DFT results

According to r2SCAN meta-GGA, TiSiC2 [P3m1] has a formation energy of -0.26 eV/atom.